cubic LaAgO3 in Pm-3m was studied in WC, where its volume per atom equals 13.2 Å³ per atom.